DFT results

| Crystal | Method | Remark | Result |
|---|---|---|---|
| F dopant at the O site of amorphous Ga-Zn-O with cation ratio Ga:Zn = 1:1 | HISS | a learned potential made the glass; not checked against measurements; some of its traps are shallow in r2SCAN, and may ionise in a larger cell | std. dev. of the charge-state transition level ε(+1/-1) over sites 0.25 eV |
| interstitial H in a non-crystalline In-Hf-Zn mixed oxide (In:Hf:Zn = 3:1:2 by moles of metal) | HISS | a learned potential made the glass; not checked against measurements; some of its traps are shallow in r2SCAN, and may ionise in a larger cell | std. dev. of the charge-state transition level ε(+1/-1) over sites 0.26 eV; σ of ε(+1/-1) over sites, after any downhill hop at each charge 0.25 eV |
| vacant O site in amorphous In–Ti oxide (In:Ti = 5:1) | DD-PBE0 | a learned potential made the glass; not checked against measurements; single trapped electrons weren't searched, and may be lower in hybrids; leaves out sites that trap nothing; some of its traps are shallow in r2SCAN, and may ionise in a larger cell | std. dev. of the charge-state transition level ε(+2/0) over sites 0.35 eV; σ of ε(+2/0) over sites, after any downhill hop at each charge 0.32 eV; σ of the (+2/0) transition level over sites, same site for both charge states 0.41 eV |
| H interstitial in amorphous In-Al-O (In:Al = 2:1) | HSE06 (relaxed in HSE06) | a learned potential made the glass; not checked against measurements; the RPA puts such levels lower in energy | σ[ε(+1/-1)] over sites (q = -1: hydride only) 0.16 eV |
| interstitial H in a non-crystalline In-Ga-Sn mixed oxide (In:Ga:Sn = 1:1:1 by moles of metal) | r2SCAN | a learned potential made the glass; not checked against measurements; the RPA puts such levels lower in energy; some of its traps are shallow in r2SCAN, and may ionise in a larger cell | std. dev. of the charge-state transition level ε(+1/-1) over sites 0.21 eV; σ of ε(+1/-1) over sites, after any downhill hop at each charge 0.21 eV |
| O vacancy occupied by two H in amorphous Ga-Zn oxide with Ga:Zn = 1:5 | HISS | a learned potential made the glass; not checked against measurements | std. dev. of the charge-state transition level ε(+2/0) over sites 0.36 eV; σ of ε(+2/0) over sites, after any downhill hop at each charge 0.35 eV |
| vacant O site in amorphous Ga–Zn oxide (Ga:Zn = 1:2) | HISS | a learned potential made the glass; not checked against measurements | std. dev. of the charge-state transition level ε(+2/0) over sites 0.32 eV |
| interstitial H in a non-crystalline In-Sn-Zn mixed oxide (In:Sn:Zn = 4:1:1 by moles of metal) | r2SCAN | a learned potential made the glass; not checked against measurements; the RPA puts such levels lower in energy | σ[ε(+1/-1)] over sites (q = -1: hydride only) 0.21 eV |
| H interstitial in amorphous In-Si-O (In:Si = 5:1) | DD-PBE0 | a learned potential made the glass; not checked against measurements | σ[ε(+1/-1)] over sites (q = -1: hydride only) 0.14 eV |